Task: estimate the HSE06 result for C10H9ClN2O4 (#4).
Answer: calculated E_gap 3.24 eV

Task: estimate the HSE06 result for C14H12Ag2N2O4 (#15).
Answer: calculated E_gap 3.25 eV

Task: estimate the HSE06 result for Cl6HRe (#2).
Answer: calculated E_gap 1.27 eV

Task: estimate the HSE06 result for Bi2F11Mn (#15).
Answer: calculated E_gap 0.00 eV

Q: What does HSE06 give for Cr2O15P5 (#13)?
A: The calculated E_gap is 0.62 eV.

Task: estimate the HSE06 result for BaCrH8Mg2 (#164).
Answer: calculated E_gap 1.24 eV

Task: estimate the HSE06 result for NPSe2Y4 (#10).
Answer: calculated E_gap 0.00 eV

Q: What does r²SCAN+rVV10 give for SiTa3Te6 (#62)?
A: The calculated E_gap is 0.00 eV.

Task: estimate the r²SCAN result for Nb6MoSn (Pm-3).
Answer: calculated E_gap 0.00 eV

Q: What does HSE06 give for As4La2PuSr (#10)?
A: The calculated E_gap is 0.00 eV.

Q: What does HSE06 give for Cl8H2LiPu (#2)?
A: The calculated E_gap is 2.35 eV.

Q: What does HSE06 give for C14H26MgO20S2 (P-1)?
A: The calculated E_gap is 4.01 eV.

Q: What does HSE06 give for Li3NaO6Rh2 (#12)?
A: The calculated E_gap is 0.95 eV.

Q: What does HSE06 give for Cl9KMn2Rb3 (#164)?
A: The calculated E_gap is 0.00 eV.

Q: What does r²SCAN give for FeHfIrSc (#216)?
A: The calculated E_gap is 0.00 eV.

Q: What does HSE06 give for AgO6PdPt2 (#65)?
A: The calculated E_gap is 0.00 eV.

Task: estimate the HSE06 result for Ag2Cl8NbRb (#2).
Answer: calculated E_gap 1.04 eV

Task: estimate the HSE06 result for AuBa2P2 (#12).
Answer: calculated E_gap 0.20 eV

Q: What does r²SCAN+U+rVV10 give for BiBr6LiMn (#163)?
A: The calculated E_gap is 3.57 eV.

Q: What does r²SCAN give for ScZr2 (#15)?
A: The calculated E_gap is 0.00 eV.

Task: estimate the r²SCAN result for Y3Ir2Si4 (C2/m).
Answer: calculated E_gap 0.00 eV

Task: estimate the HSE06 result for Bi3NpSe8Tl3 (#166).
Answer: calculated E_gap 0.92 eV

Task: estimate the r²SCAN+rVV10 result for Cl4SrTl2 (#91).
Answer: calculated E_gap 3.97 eV

Task: estimate the HSE06 result for F6RbSe (#166).
Answer: calculated E_gap 1.75 eV